Ca2HgO2Br2 (space group C2/m); r²SCAN; electron effective mass 0.53 m_e